| compound | symmetry | case | functional | remark | result |
|---|---|---|---|---|---|
| the reaction RuO2* → RuO* + O* on Ru(10-15) | - | - | r2SCAN+rVV10//rev-vdW-DF2 | this method puts whole depositions too far uphill | reaction energy (each species adsorbed separately) -0.63 eV |
| H-terminated GaN(0001) apart from the reaction site | - | reaction CH3* + H* → CH4(g) (recombinative desorption) at two neighbouring top atoms (In-CH3 and Ga-H), H on three top atoms in four, 1.05 nm² cell | r2SCAN+rVV10 | this method missed its lab check on barriers | activation barrier 2.59 eV; reverse barrier (from the adsorbed products) 1.65 eV |
| α-GeTe | R3m | B on Te's site | HSE06 + a hydrogenic model with r2SCAN's band mass | spin-orbit coupling matters here, and is left out; this method missed its lab check | transition level above valence band (0/-1) 0.00 eV; transition level below conduction band (0/-1) 0.72 eV; transition level above valence band (-1/-2) 0.00 eV; transition level below conduction band (-1/-2) 0.72 eV; transition level above valence band (-2/-3) 0.00 eV; transition level below conduction band (-2/-3) 0.72 eV |
| Si | - | Rh_{Si} defect, charge 0, spin 1/2, about C3v symmetry, nucleus: Si with 4 Si at 2.35 to 2.36 Å, 7.79 Å from the atom with the most spin, mean of 3 alike | DD-PBE0 on HSE06 geometries | sensitive to the k-mesh; the isotropic part lacks core polarization | isotropic ²⁹Si hyperfine coupling a -12.8 MHz; axial ²⁹Si hyperfine coupling b (A∥ = a + 2b) -1.86 MHz |
| a-Si3N4 with 4.3 NH2/nm² and 4.3 NH/nm² | - | reaction N-H* + Mo(NtBu)2(NMe2)2 → N-Mo(NtBu)(NHtBu)(NMe2)2* (Mo(NtBu)2(NMe2)2 = bis(tert-butylimido)bis(dimethylamido)molybdenum), 2.33 nm² cell | HSE06-D3(BJ)//r2SCAN+rVV10 | not checked against measurements; its edge-sharing tetrahedra may be unusually reactive; one patch of a glass that a learned potential made; the slab has a lower form | reaction energy (from the separated reactants to the adsorbed products) -0.74 eV |
| quartz (SiO2) | P3_221, trigonal | v_{Si}–C_{Si}, charge -3, spin 1/2, about C1 symmetry, nucleus: C with 3 O at 1.20 to 1.35 Å, part of the defect, 6.07 Å from the atom with the most spin | HSE06 | HSE06, which gave the structure, may spread the hole too far | principal ¹³C hyperfine value (smallest in size) -0.04 MHz; principal ¹³C hyperfine value (middle in size) -0.09 MHz; principal ¹³C hyperfine value (largest in size) 0.13 MHz; core-polarization part of the isotropic ¹³C hyperfine coupling 0.00 MHz |
| gaseous Zn(N(CH3)2)(C2H5) | - | 10 Pa in 100 Pa of N2 | unimolecular rate theory on r2SCAN-D4//PBE0-D3(BJ) | the same calculation in ωB97M-V missed its lab check on main-group rates | log10 of the total one-step unimolecular decomposition rate in s⁻¹ (100 °C) -9.7; log10 of the total one-step unimolecular decomposition rate in s⁻¹ (200 °C) -4.9; log10 of the total one-step unimolecular decomposition rate in s⁻¹ (300 °C) -1.8; log10 of the total one-step unimolecular decomposition rate in s⁻¹ (400 °C) 0.4; temperature at which the total one-step unimolecular decomposition rate reaches 0.01 s⁻¹ 295 °C |
| gaseous CF3CHFCHF2 | - | name: 1,1,1,2,3,3-hexafluoropropane | B2GP-PLYP-D3(BJ)//ωB97X-D3(BJ) | - | vertical ionization energy 13.03 eV; adiabatic ionization energy 11.84 eV |